The initial uptake of tricarbonyl(1,3-cyclohexadiene)ruthenium after the inhibitor bis(dimethylamino)dimethylsilane (100 Pa; a full layer wherever it stays) on bare TiN(100) versus amorphous SiO₂ with 4.1 OH per nm² (gas-phase precursor at a pressure of 10 Pa) was studied in transition-state theory on r2SCAN+rVV10 (no better than guessing on published processes) (remark: this method missed its lab check on sticking probabilities; first steps on ideal surfaces, not a film's selectivity; one patch of a glass that a learned potential made; the limits are for a further step that takes 1 s or no time; the slab has a lower form; this approach missed its lab check on selectivity; uptake on SiO2 may be too high; uptake on TiN(100) is rough), where its lower limit of log10 of the uptake rate on TiN(100) over that on SiO₂ at 350 °C equals 12.5 and its upper-bound log10 uptake-rate ratio TiN(100)/SiO₂ at 350 °C equals 14.6.